First-principles data

La3MgO12Ti4 (P1, triclinic); r2SCAN+U; shear modulus 74.2 GPa; Young's modulus 194 GPa; Poisson ratio 0.31; density 5.68 g/cm³; hydrostatic bulk modulus 167 GPa; universal anisotropy index 0.22
Li2ScNpCl8 (P2/m); r2SCAN+rVV10; site moments (Np) 3.63 μB
B2Ru3Tb (P6/mmm, hexagonal); r²SCAN; mean Bader basin volume (Tb) 15.3 Å³; mean Bader basin volume (Ru) 15.7 Å³; mean Bader basin volume (B) 8.0 Å³
Cl4K2V (I4/mmm, tetragonal); r2SCAN+U+rVV10; hole mass (in the ab plane) 5.5 m_e; hole mass (along c) 40 m_e